Simulation summary

amorphous phase of InGaZnO4 (270 K/ps quench), O atom (bonded to 2 In and 2 Zn; 3.44 Å from the defect) at an O vacancy (charge 0; the missing O was bonded to 1 In, 1 Ga and 2 Zn; nearest metals Zn at 1.7 Å, Zn at 1.7 Å, Ga at 1.7 Å, In at 2.4 Å and In at 3.4 Å) by LAK on r2SCAN geometries (remark: such values missed their lab check; a learned potential made the glass; includes a lasting rearrangement of the glass) → C_Q(¹⁷O) 2.18 MHz
amorphous In-Ga-Zn-O (In:Ga:Zn = 5:1:3), O atom (bonded to 2 In and 1 Zn; 3.10 Å from the defect) at interstitial H (charge -1; as H on metal; nearest metals In at 1.9 Å, In at 2.1 Å, Ga at 2.2 Å, Zn at 3.0 Å and Zn at 3.1 Å) by LAK on r2SCAN geometries (remark: such values missed their lab check; a learned potential made the glass; usually not the lowest form at this charge) → C_Q(¹⁷O) 4.16 MHz